Calculated properties

- InLaGeSe4 (P2_1): r2SCAN+rVV10 shifted to the HSE06 gap refractive index extrapolated to infinite wavelength 2.85, ε∞ 8.10, real refractive index (589 nm) 3.34, birefringence in the long-wavelength limit 0.210, Δn(589 nm) 0.539, photon energy at which the direct absorption coefficient reaches 1 μm⁻¹ 1.92 eV
- Ca2SnSe4 (Pbam): r2SCAN+rVV10 shifted to the HSE06 gap refractive index extrapolated to infinite wavelength 2.78, ε∞ 7.74, real refractive index (589 nm) 3.15, birefringence in the long-wavelength limit 0.197, Δn(589 nm) 0.192, photon energy at which the direct absorption coefficient reaches 1 μm⁻¹ 1.32 eV
- UMn2Tl3Se6 (C2/m): r2SCAN+rVV10 shifted to the HSE06 gap refractive index extrapolated to infinite wavelength 3.24, ε∞ 10.5, real refractive index (589 nm) 2.97, birefringence in the long-wavelength limit 0.167, Δn(589 nm) 0.841, photon energy at which the direct absorption coefficient reaches 1 μm⁻¹ 1.37 eV
- BiNiO5As (P-1): r2SCAN+U shifted to the HSE06 gap refractive index extrapolated to infinite wavelength 2.05, ε∞ 4.19, real refractive index (589 nm) 2.10, birefringence in the long-wavelength limit 0.064, Δn(589 nm) 0.070, Abbe's number 27
- K2CoCl4 (P21/m): r2SCAN+U+rVV10 shifted to the HSE06 gap refractive index extrapolated to infinite wavelength 1.63, ε∞ 2.64, real refractive index (589 nm) 1.65, birefringence in the long-wavelength limit 0.012, Δn(589 nm) 0.012, Abbe's number 42
- RbCsGeBr4 (I4mm): r2SCAN+rVV10 shifted to the HSE06 gap refractive index extrapolated to infinite wavelength 2.18, ε∞ 4.76, real refractive index (589 nm) 2.28, birefringence in the long-wavelength limit 0.344, Δn(589 nm) 0.394, photon energy at which the direct absorption coefficient reaches 1 μm⁻¹ 1.64 eV
- MgSb2Te4 (C2/m): r2SCAN+rVV10 shifted to the HSE06 gap refractive index extrapolated to infinite wavelength 4.49, ε∞ 20.2, real refractive index (589 nm) 5.35, birefringence in the long-wavelength limit 0.342, Δn(589 nm) 1.123, photon energy at which the direct absorption coefficient reaches 1 μm⁻¹ 1.12 eV
- Al3GaSb4 (P-43m): r2SCAN+rVV10 shifted to the HSE06 gap refractive index extrapolated to infinite wavelength 3.25, ε∞ 10.6, real refractive index (589 nm) 3.89, photon energy at which the direct absorption coefficient reaches 1 μm⁻¹ 1.46 eV, calculated absorption onset energy minus bandgap 0.33 eV, photon energy at which the direct absorption coefficient reaches 10 μm⁻¹ 2.52 eV
- C7H19IN2 (P21): r2SCAN+rVV10 shifted to the HSE06 gap refractive index extrapolated to infinite wavelength 1.65, ε∞ 2.71, real refractive index (589 nm) 1.67, birefringence in the long-wavelength limit 0.014, Δn(589 nm) 0.016, Abbe's number 41
- GaAuLa2Te5 (Cmc2_1): r2SCAN+rVV10 shifted to the HSE06 gap refractive index extrapolated to infinite wavelength 3.67, ε∞ 13.5, real refractive index (589 nm) 4.03, birefringence in the long-wavelength limit 0.183, Δn(589 nm) 0.171, photon energy at which the direct absorption coefficient reaches 1 μm⁻¹ 0.55 eV
- Tl2TeAt4 (I4/mmm): r2SCAN shifted to the HSE06 gap+SOC refractive index extrapolated to infinite wavelength 3.15, ε∞ 9.92, real refractive index (589 nm) 3.96, birefringence in the long-wavelength limit 0.964, Δn(589 nm) 1.609, photon energy at which the direct absorption coefficient reaches 1 μm⁻¹ 1.42 eV
- TaThLaN4 (I4mm): r2SCAN shifted to the HSE06 gap refractive index extrapolated to infinite wavelength 3.07, ε∞ 9.43, real refractive index (589 nm) 3.17, birefringence in the long-wavelength limit 0.161, Δn(589 nm) 0.074, photon energy at which the direct absorption coefficient reaches 1 μm⁻¹ 1.18 eV
- NaFe3S2O14H6 (C2): r2SCAN+U shifted to the HSE06 gap refractive index extrapolated to infinite wavelength 1.76, ε∞ 3.09, real refractive index (589 nm) 1.80, birefringence in the long-wavelength limit 0.062, Δn(589 nm) 0.079, Abbe's number 22; vs expt.: NaFe3S2O14H6 (natrojarosite, R-3m): refractive index 1.75 (at 589 nm, along c)
- C7H8ClN3O4S2 (P2_1): r2SCAN+rVV10 shifted to the HSE06 gap refractive index extrapolated to infinite wavelength 1.74, ε∞ 3.04, real refractive index (589 nm) 1.79, birefringence in the long-wavelength limit 0.315, Δn(589 nm) 0.374, Abbe's number 21
- CaZnGe2O6 (C2/c): r2SCAN shifted to the HSE06 gap refractive index extrapolated to infinite wavelength 1.73, ε∞ 3.00, real refractive index (589 nm) 1.76, birefringence in the long-wavelength limit 0.040, Δn(589 nm) 0.041, Abbe's number 46
- HfFeNaS3 (P-1): r2SCAN shifted to the HSE06 gap refractive index extrapolated to infinite wavelength 2.90, ε∞ 8.40, real refractive index (589 nm) 2.77, birefringence in the long-wavelength limit 0.734, Δn(589 nm) 0.782, photon energy at which the direct absorption coefficient reaches 1 μm⁻¹ 1.01 eV
- VBa3O5 (P4/ncc): r2SCAN+U shifted to the HSE06 gap refractive index extrapolated to infinite wavelength 1.93, ε∞ 3.73, real refractive index (589 nm) 1.97, birefringence in the long-wavelength limit 0.026, Δn(589 nm) 0.023, photon energy at which the direct absorption coefficient reaches 1 μm⁻¹ 3.51 eV
- Ca2SrF7 (C2/m): r2SCAN shifted to the HSE06 gap refractive index extrapolated to infinite wavelength 1.66, ε∞ 2.76, real refractive index (589 nm) 1.87, birefringence in the long-wavelength limit 0.585, Δn(589 nm) 1.052, photon energy at which the direct absorption coefficient reaches 1 μm⁻¹ 2.85 eV
- YAt2Br (C2/m): r2SCAN shifted to the HSE06 gap+SOC refractive index extrapolated to infinite wavelength 2.14, ε∞ 4.58, real refractive index (589 nm) 2.28, birefringence in the long-wavelength limit 0.123, Δn(589 nm) 0.175, photon energy at which the direct absorption coefficient reaches 1 μm⁻¹ 2.96 eV
- Ra2H2Te (I4/mmm): r2SCAN+rVV10 shifted to the HSE06 gap refractive index extrapolated to infinite wavelength 2.24, ε∞ 5.03, real refractive index (589 nm) 2.39, birefringence in the long-wavelength limit 0.003, Δn(589 nm) 0.030, photon energy at which the direct absorption coefficient reaches 1 μm⁻¹ 2.74 eV
- MnCa3Sr4O8 (R-3m): r2SCAN+U shifted to the HSE06 gap refractive index extrapolated to infinite wavelength 1.86, ε∞ 3.47, real refractive index (589 nm) 1.90, birefringence in the long-wavelength limit 0.002, Δn(589 nm) 0.002, Abbe's number 36
- TlRbH2Cl4 (I422): r2SCAN shifted to the HSE06 gap+SOC refractive index extrapolated to infinite wavelength 1.80, ε∞ 3.23, real refractive index (589 nm) 1.84, birefringence in the long-wavelength limit 0.088, Δn(589 nm) 0.092, Abbe's number 27
- SnKRbSe2S (P-1): r2SCAN+rVV10 shifted to the HSE06 gap refractive index extrapolated to infinite wavelength 2.06, ε∞ 4.26, real refractive index (589 nm) 2.17, birefringence in the long-wavelength limit 0.188, Δn(589 nm) 0.228, Abbe's number 12
- Na2SnC4O8 (C2/c): r2SCAN shifted to the HSE06 gap refractive index extrapolated to infinite wavelength 1.71, ε∞ 2.94, real refractive index (589 nm) 1.75, birefringence in the long-wavelength limit 0.126, Δn(589 nm) 0.133, Abbe's number 30
- KV5S8 (Cm): r2SCAN shifted to the HSE06 gap refractive index extrapolated to infinite wavelength 3.27, ε∞ 10.7, real refractive index (589 nm) 3.28, birefringence in the long-wavelength limit 0.268, Δn(589 nm) 0.598, photon energy at which the direct absorption coefficient reaches 1 μm⁻¹ 1.43 eV
- HgLiCl3 (Cmc2_1): r2SCAN+rVV10 shifted to the HSE06 gap refractive index extrapolated to infinite wavelength 1.89, ε∞ 3.55, real refractive index (589 nm) 1.94, birefringence in the long-wavelength limit 0.028, Δn(589 nm) 0.028, Abbe's number 22
- CuGdSrTe3 (Cmcm): r2SCAN+rVV10 shifted to the HSE06 gap refractive index extrapolated to infinite wavelength 2.88, ε∞ 8.29, real refractive index (589 nm) 3.35, birefringence in the long-wavelength limit 0.082, Δn(589 nm) 0.183, photon energy at which the direct absorption coefficient reaches 1 μm⁻¹ 1.59 eV
- C9H6BrClO (P21/c): r2SCAN+rVV10 shifted to the HSE06 gap refractive index extrapolated to infinite wavelength 1.83, ε∞ 3.35, real refractive index (589 nm) 1.89, birefringence in the long-wavelength limit 0.359, Δn(589 nm) 0.419, Abbe's number 19
- AcCmZr2O7 (Imma): r2SCAN shifted to the HSE06 gap refractive index extrapolated to infinite wavelength 2.03, ε∞ 4.14, real refractive index (589 nm) 2.07, birefringence in the long-wavelength limit 0.009, Δn(589 nm) 0.010, Abbe's number 41
- Tl2BrCl (Fm-3m): r2SCAN+rVV10 shifted to the HSE06 gap refractive index extrapolated to infinite wavelength 2.35, ε∞ 5.52, real refractive index (589 nm) 2.50, photon energy at which the direct absorption coefficient reaches 1 μm⁻¹ 2.55 eV, calculated absorption onset energy minus bandgap 0.03 eV, photon energy at which the direct absorption coefficient reaches 10 μm⁻¹ 3.76 eV
- KS6Br (P-1): r2SCAN+rVV10 shifted to the HSE06 gap refractive index extrapolated to infinite wavelength 2.07, ε∞ 4.30, real refractive index (589 nm) 2.18, birefringence in the long-wavelength limit 0.510, Δn(589 nm) 0.611, Abbe's number 13
- CaCrO4 (Cmcm): r2SCAN shifted to the HSE06 gap refractive index extrapolated to infinite wavelength 2.05, ε∞ 4.20, real refractive index (589 nm) 2.13, birefringence in the long-wavelength limit 0.093, Δn(589 nm) 0.105, Abbe's number 17